Computed values

HSE gives TlAgSe [P4/nmm] a calculated bandgap energy of 0.98 eV. DD-r2SCANH predicts that KCsCAs2 [C2/m, #12] ((4,4) superlattice) has a calculated bandgap energy of 2.75 eV. HSE gives WC2 [R-3m, #166] a calculated bandgap energy of 0.00 eV. B3LYP gives Ga4Se4TeS [Imm2] (1 + 1 superlattice) a calculated bandgap energy of 2.92 eV. GGA-PBEsol predicts that Cu2SrBaGe4 [C2/m, #12] ((2,2) superlattice) has a calculated bandgap energy of 0.00 eV. HSE predicts that Al2Te3 [I41md, #109] has a calculated bandgap energy of 2.45 eV. In experiments on Al2Te3 (phase not stated), the band gap is 2.4 eV. HSE gives RbCsC2N2 [Pm, #6] ((1,1) superlattice) a calculated bandgap energy of 6.30 eV. HSE gives CsLuTe2 [R-3m] a calculated bandgap energy of 2.04 eV. HSE gives Co8Fe2WNb [P-4m2, #115] ((1,1) superlattice) a calculated bandgap energy of 0.00 eV. GGA-PBEsol gives Co2Mn [Fd-3m, #227] a calculated bandgap energy of 0.00 eV. HSE predicts that AgGaS2 [P-4m2] has a calculated bandgap energy of 1.78 eV. When AgGaS2 (chalcopyrite, I-42d) is measured, the band gap is 2.75 eV. HSEsol predicts that SrSe2Te [P-421m, #113] has a calculated bandgap energy of 1.73 eV. HSE predicts that Li4SiGeTe6 [Pmm2, #25] ((1,1) superlattice) has a calculated bandgap energy of 0.72 eV. HSE12 gives Co2Fe3Mn3 [Pmm2, #25] ((1,1) superlattice) a calculated bandgap energy of 0.00 eV. ωB97X predicts that Ge2HfZrO6 [Pm] (1 + 1 superlattice) has a calculated bandgap energy of 9.44 eV. LAK predicts that Ta2Si3 [C2/m, #12] has a calculated bandgap energy of 0.00 eV. GGA-PBEsol predicts that ZnMnSr2O2SeS [P3m1, #156] ((1,1) superlattice) has a calculated bandgap energy of 0.66 eV. TASK predicts that Li2TaNbO4 [P-6m2] (3 + 3 superlattice) has a calculated bandgap energy of 1.72 eV. optPBE-vdW gives ZnAg2GeTe4 [I-4, #82] a calculated bandgap energy of 0.00 eV. HSE predicts that Ga2InAlAs4 [Pc, #7] ((2,2) superlattice) has a calculated bandgap energy of 1.16 eV. PBEsol+DMFT gives GaCo3Sc2Zr2 [P4/mmm, #123] ((4,4) superlattice) a calculated bandgap energy of 0.00 eV. DFT-LDA predicts that a 2D slab of ZnSnS2 has a calculated bandgap energy of 0.94 eV. r²SCAN gives PtIrSi2 [Pmc21, #26] ((1,1) superlattice) a calculated bandgap energy of 0.00 eV. r2SCAN+D3(BJ) gives Po3As2 [R-3m, #166] a calculated bandgap energy of 0.00 eV. GGA-PBEsol predicts that MgCaGeSiN4 [P1, #1] ((2,2) superlattice) has a calculated bandgap energy of 2.92 eV. HSE predicts that NbHfSi [Ima2, #46] has a calculated bandgap energy of 0.00 eV. r2SCAN+rVV10 gives a 2D slab of Te2Se (bilayer, parallel stacking, Te over Te) (remark: doubtful: a label or description may not fit the structure that was computed) a calculated bandgap energy of 0.50 eV. r2SCAN-L predicts that a 2D slab of AlGaSeS has a calculated bandgap energy of 2.33 eV. GGA-PBEsol gives Pd2Pt2WMo [Pmm2, #25] ((1,1) superlattice) a calculated bandgap energy of 0.00 eV. evGW0@PBEsol predicts that rocksalt SrO has a calculated bandgap energy of 5.31 eV. As measured, SrO (Fm-3m) has a band gap of 5.7 eV. HISS+SOC predicts that Bi4Te2S [R-3m, #166] has a calculated bandgap energy of 0.00 eV. SCAN0 predicts that SrNa2SeS [P-3m1, #164] ((4,4) superlattice) has a calculated bandgap energy of 4.39 eV.